Calculated properties

In3 Rh2, (0001) thin film, roughly 11 angstroms thick; PBEsol; density of states within about 0.2 eV of the Fermi level: 0.547 states/eV per atom
Al1 Ba1 Pd1 Si2 in I4̄m2, (100) surface, 6.4 Å thick layer; r2SCAN+rVV10; density of states within about 0.2 eV of the Fermi level: 0.518 states/eV per atom
Ta1 Te6 Zr2 in C2/m; OFR2; density of states within about 0.2 eV of the Fermi level: 0.466 states/eV per atom
F6 Pd1 Rb1, (112̄0) thin film, slab thickness of about 8 Å, indexed in the ordered cell, F atoms nearest the surface replaced with Cl; HSE06 (remark: doubtful: the average over energy may be far from the value at the Fermi level itself, and can even change the other way); density of states within about 0.2 eV of the Fermi level: 0.637 states/eV per atom
Cu2 Pd1 Y4 Zn1, (112̄0) thin film, ~7 Å thick ({110} of the parent cubic lattice), outermost Cu replaced by Au; HSE06; density of states within about 0.2 eV of the Fermi level: 0.642 states/eV per atom
Ca1 In2 Pd4, (100) thin film, slab thickness of about 8 Å, indexed in the ordered cell, In atoms nearest the surface replaced with Pb; EV93 (remark: doubtful); density of states within about 0.2 eV of the Fermi level: 0.596 states/eV per atom
Ag2 Ca1 Ga1 in R3̄m, (101̄0) surface, 6.5 Å thick layer; r2SCAN+D3(BJ); density of states within about 0.2 eV of the Fermi level: 0.506 states/eV per atom
1T-TaS2 in P-3m1, sheet, 1 layer; vdW-DF-cx; density of states within about 0.2 eV of the Fermi level: 0.554 states/eV per atom
SrPd2Bi in Pna21, (010) surface, 9.7 Å film; r2SCAN; density of states within about 0.2 eV of the Fermi level: 0.488 states/eV per atom
Ag4 Ba3 La1 in P4/mmm, (110) surface, 5.6 Å thick layer; PBEsol; density of states within about 0.2 eV of the Fermi level: 0.877 states/eV per atom
Ba2 Sr1 Zn1, (110) thin film, roughly 8 angstroms thick; vdW-DF2; density of states within about 0.2 eV of the Fermi level: 1.338 states/eV per atom
Mo3 Ti1 in Cmmm; WC; density of states within about 0.2 eV of the Fermi level: 0.897 states/eV per atom; mean Fermi velocity: 4.350 10⁵ m/s
As1 Mg1 Pt1 in F4̄3m, (110) surface, 8.6 Å thick layer; vdW-DF3-opt2; density of states within about 0.2 eV of the Fermi level: 0.386 states/eV per atom
C1 La4 Se3 in P2/c, (110) surface, 10.7 Å thick layer; BLYP; density of states within about 0.2 eV of the Fermi level: 0.426 states/eV per atom
Y3AsS2 in P-3m1; vdW-DF2; density of states within about 0.2 eV of the Fermi level: 0.396 states/eV per atom
Fe5 Ga1 in Cmmm, (100) surface, 7.8 Å thick layer; HSE12; density of states within about 0.2 eV of the Fermi level: 0.219 states/eV per atom; spin polarisation near the Fermi level: -1.26 %; largest spin moment on one atom: 3.352 μB
La3Al4Ge2 in C2/m; HISS+SOC; density of states within about 0.2 eV of the Fermi level: 0.275 states/eV per atom
Co6 Hf1 Zn5 in Cmmm, (010) surface, 6.1 Å thick layer; PBEsol; density of states within about 0.2 eV of the Fermi level: 1.271 states/eV per atom; spin polarisation near the Fermi level: -62.61 %; largest spin moment on one atom: 0.757 μB
Mg1 Rh2 Ta1 in P4/mmm; r2SCAN; density of states within about 0.2 eV of the Fermi level: 0.707 states/eV per atom; mean Fermi velocity: 4.071 10⁵ m/s
Co1 Fe1 Ge2 Sc1 in I4̄m2; PBEsol; density of states within about 0.2 eV of the Fermi level: 0.611 states/eV per atom; shear modulus (Hill average): 67.08 GPa; Young's modulus (Hill average): 175.4 GPa; elastic constant C11: 221.1 GPa; elastic constant C12: 112.4 GPa; elastic constant C13: 112.2 GPa
Nb2CuAl3 in P63/mmc, (10-10) surface, 4.4 Å film; r2SCAN; density of states within about 0.2 eV of the Fermi level: 0.820 states/eV per atom
In1 Rh1 Y1 in P6̄2m, (101̄0) surface, 6.4 Å thick layer; PBEsol (remark: doubtful); density of states within about 0.2 eV of the Fermi level: 0.651 states/eV per atom
Rh3Pt7, (100) film, about 14 Å thick ({110} on the underlying cubic axes); SG4; density of states within about 0.2 eV of the Fermi level: 1.867 states/eV per atom
Ca4 P1 Sn1 in P4/mmm, (101) surface, 12.3 Å thick layer; r2SCAN; density of states within about 0.2 eV of the Fermi level: 0.485 states/eV per atom
TaNb2Al in P4/mmm, (110) surface, 11.9 Å film; LDA; density of states within about 0.2 eV of the Fermi level: 0.975 states/eV per atom
Al1 Hf8 in I4/mmm, (001) surface, 8.5 Å thick layer; PBEsol; density of states within about 0.2 eV of the Fermi level: 1.263 states/eV per atom
C4 Nb4 Ti1 in I4/m, (001) surface, 6.7 Å thick layer; r2SCAN (remark: doubtful); density of states within about 0.2 eV of the Fermi level: 0.350 states/eV per atom
C4 Ta2 Ti3 in C2/m, (001) surface, 6.5 Å thick layer; PBEsol; density of states within about 0.2 eV of the Fermi level: 0.733 states/eV per atom
Co1 Cu1 S2, (112̄0) thin film, slab thickness of about 12 Å, indexed in the ordered cell, Co atoms nearest the surface replaced with Cd; LDA; density of states within about 0.2 eV of the Fermi level: 0.518 states/eV per atom
Co3 Pt1 in I4/mmm; HSEsol; density of states within about 0.2 eV of the Fermi level: 0.368 states/eV per atom; spin polarisation near the Fermi level: -49.80 %; largest spin moment on one atom: 2.180 μB
Hf2S3, (010) film, about 11 Å thick, with O for the outermost S; vdW-DF3-opt2; density of states within about 0.2 eV of the Fermi level: 0.428 states/eV per atom
Ag3 Te2 in P4̄2₁m, (001) surface, 20.5 Å thick layer; PBEsol; density of states within about 0.2 eV of the Fermi level: 0.662 states/eV per atom